DFT results

According to r²SCAN, Pt on Si's site in amorphous La2Si2O7 (mean over sites) (remark: the same calculation in HSE06 failed its lab check; a learned potential made the glass) has a transition level ε(4-/2-) measured from the VBM of 3.03 eV.
At the r²SCAN+rVV10 level, non-crystalline Te$_{48}$Se$_{29}$Ge$_{23}$ (remark: a learned potential made the glass; its conductivities tend to be high) shows a minimum thermal conductivity at 300 K (Cahill-Pohl model) of 0.23 W/(m·K), a high-temperature limit of the Cahill-Pohl minimum thermal conductivity of 0.23 W/(m·K), a P-wave velocity V$_P$ of 2.11 km/s and a transverse sound velocity of 1.14 km/s.